Computed values

- SrCaTeO<sub>5</sub> (No. 1): PET-OMat-S (machine-learned potential) lowest optical phonon at the zone centre (negative if imaginary) 98.99 cm⁻¹
- C<sub>8</sub>H<sub>10</sub>P<sub>2</sub> (No. 14): rVV10 lowest optical phonon at the zone centre (negative if imaginary) 13.45 cm⁻¹